Simulation summary

[GGA-PBEsol] YNbN2 in P63/mmc, (11-20) surface, 7.9 Å film: WF = 3.15 eV
[r²SCAN] Sr-Mg compound Sr5Mg in P-62m, #189, (10-10) facet, 12.1 Å thick film: γ_surf = 0.41 J m-2
[HSE06] LiN3 (lithium azide) in R-3m, #166, (11-20) facet, 6.5 Å thick film: calculated direct gap E_g,dir = 5.554 eV
[HSE06] La-Ti-Zn compound LaTi2Zn9 in C2/m, #12: mean density of states in a window of roughly ±0.4 eV centred on E_F = 0.303 states/eV per atom, spin polarisation in the vicinity of the Fermi level = -12.67 %, maximum local spin moment = 1.293 Bohr magnetons